Compound & Symmetry & Case & Method & Remark & Result & experiment \\
\hline
Li$_{2}$CdSiTe$_{4}$ & #12 & (22$\bar{1}$) surface plane & r2SCAN+rVV10 & perhaps lowered by a distortion & surface energy 0.28 J/m^2 & - \\
AgHgZnGaSe4 & I-4 & - & r2SCAN+rVV10 & - & mean atomic volume 24.9 Å³/atom & - \\
Cd3Zn7Al4Se15 & P1 & no spin & r2SCAN & - & mean atomic volume 24.7 Å³/atom & - \\
Mg$_{9}$Sb$_{2}$Te$_{6}$ & #164 & - & r2SCAN+rVV10 & - & ΔH$_{f}$ -0.83 eV atom⁻¹ & - \\
PaGa3 & P63/mmc & - & r2SCAN & - & magnetic moment 0.00 μB/atom & - \\
Ba$_{3}$GaTe$_{4}$Br & #140 & - & PBEsol & - & crystallographic density D$_{x}$ 5.76 g/cm³; ΔE vs. competing phases 21 meV per atom & - \\
Zn$_{2}$GaGeSiAs$_{5}$ & #20 & - & r2SCAN+rVV10 & - & G 47 GPa; tensile modulus 116 GPa & - \\
AcGaN$_{2}$ & #129 & - & r2SCAN & - & crystallographic density D$_{x}$ 9.13 g/cm³; cohesive energy (E$_{coh}$) 4.87 eV atom⁻¹ & - \\
In$_{4}$SnSe$_{3}$S & #205 & - & a learned potential, on slabs that it relaxed and DFT didn't & - & weighted surface energy ⟨γ⟩ from the Wulff construction (slabs optimised with an ML potential, not with DFT) 0.69 J/m^2; relative area of the predominant {hkl} family on the equilibrium crystal shape (ECS), from MLIP-optimized slabs without DFT reoptimization 53 %; equilibrium crystal shape (ECS) flatness (slabs relaxed by ML potential, not DFT) 1; elongation of the Wulff polyhedron based on surface slabs relaxed by a machine-learned force field instead of DFT 1; Wulff particle sphericity Ψ (surface slabs relaxed by a machine-learning force field, not DFT) 0.95 & - \\
Ba$_{2}$LaIn$_{4}$B$_{4}$N$_{4}$ & #187 & - & r2SCAN & the magnetic order is undecided & maximum on-site magnetic moment 0.04 μ_B; magnetization 0.03 T; magnitude of the spin polarisation P at the Fermi energy 46 % & - \\
actinium sulfide & #122 & - & HSE06 & - & crystallographic density D$_{x}$ 6.62 g/cm³; ΔE vs. competing phases 17 meV per atom & Ac2S3 (cubic, I-43d): density 6.75 g/cm³ (298 K) \\
W$_{5}$ReSi$_{12}$ & #65 & (100) surface plane & the study of adsorption in HSE06 (starting from r2SCAN's structures) & - & H adsorption energy (HSE06) -0.79 eV; Cl adsorption energy (HSE06) -1.17 eV; HSE06 adsorption energy of H relative to that of Cl 0.38 eV & - \\
Pt$_{3}$Bi$_{2}$Sb & #63 & (100) surface plane & PBEsol & - & surface energy 0.78 J/m^2 & - \\
Ba$_{16}$Sr$_{7}$CuU$_{8}$O$_{48}$ & #2 & - & HSE06 & - & maximum on-site magnetic moment 0.75 μ_B; magnetization 0.01 T & - \\
BaPd$_{3}$O$_{7}$ & #148 & - & r2SCAN+rVV10 & - & ΔH$_{f}$ -1.01 eV atom⁻¹ & - \\
Na$_{2}$Sr$_{3}$NdCuZn$_{4}$Si$_{5}$ & #160 & - & r2SCAN+rVV10 & - & mean atomic volume 22.1 Å³/atom & - \\